Ti₆VRh₅ (space group Cmmm); PBEsol; θD from elastic constants 378.7 K
AgAuSn₂Sb₂ (space group P-4m2); PBEsol; θD from elastic constants 103.4 K
Mg₃Zr₃Sc (space group Cmcm); PET-MAD-S 1.6 (machine-learned potential); θD from elastic constants 244.4 K
KMgSbBr₅Cl (space group P1); HSE06; θD from elastic constants 133.0 K
ZnAl2Se2S2 (space group P-42m); PBEsol; θD from elastic constants 333.2 K
In₆AsSb₅ (space group Amm2); PBEsol; θD from elastic constants 187.0 K
V11Ru (space group Immm); PBEsol; θD from elastic constants 402.2 K
Co₁₀CuNi (space group Cm); EAM (force field); θD from elastic constants 411.5 K
NbMo₄ (space group Fmmm); PBEsol; θD from elastic constants 441.5 K; vs expt.: Nb0.2Mo0.8 (alloy, bcc, Im-3m): Debye temperature = 461 K (calorimetric)
FeCo4Si3 (space group Cmmm); PET-OMat-S (machine-learned potential); θD from elastic constants 551.1 K
Hf2CrIn (space group P4/mmm); PBEsol; θD from elastic constants 267.7 K
Li₂PbS₂Se (space group Cmc2₁); PET-OMAD-S (machine-learned potential); θD from elastic constants 197.8 K
AgCuGa₂Se₄ (space group Amm2); PBEsol; θD from elastic constants 231.7 K
NbPtPd4 (space group Cmmm); r²SCAN; θD from elastic constants 333.2 K
Hf6VSb2 (space group P-62m); PBEsol; θD from elastic constants 234.4 K
WRh₃ (space group Pmmn); PBEsol; θD from elastic constants 449.7 K
Na₂Nb₂Se₃S (space group P3m1); PBEsol; θD from elastic constants 355.7 K
AgSn₂Se₃ (space group Immm); PBEsol; θD from elastic constants 217.1 K
TlIn₃ZrTe₄ (space group P-1); MACE-MPA-0 (machine-learned potential); θD from elastic constants 119.5 K
Sc₈Si₄Te₃Se (space group R-3m); PBEsol; θD from elastic constants 360.8 K
MgCd₂STe₂ (space group Immm); PBEsol; θD from elastic constants 245.0 K
Hf₃TaSiGe (space group Aem2); PBEsol; θD from elastic constants 372.3 K
CuAgB₂C₈N₈ (space group F-43m); SevenNet-l3i5 (machine-learned potential); θD from elastic constants 262.1 K
Ag5Te2S (space group C2/c); PET-OMAD-S (machine-learned potential); θD from elastic constants 128.0 K